Simulation summary

With PET-OMat-S (machine-learned potential), we obtain for LuRuS2 in R-3m a volume of 17 Å³/atom.
Calculations on In(Hg) (site 2 of 3) in trigonal HgZnS2 in P3m1 (1 in every 9 substituted) with PBE yield a lattice constant a of 4.028 Å, a lattice constant c of 20.22 Å, a mean distance from the doped site to its 4 nearest neighbours of 2.524 Å and a change in volume per atom of 0.934 %.